Computed values

orthorhombic PdPt<sub>4</sub>Ti in Cmmm, No. 65 by DFT (r2SCAN) -> formation energy per atom -0.6 eV per atom